According to DFT-r2SCAN, the (112̄0) surface of Ti₄C₃N (No. 166) (6.0 Å thick layer) has an E_vac − EF of 3.48 eV.